When a (001)-oriented orthorhombic SnSiSe2 surface (Pmc21) is calculated with r²SCAN+rVV10, the surface energy is 0.34 J/m².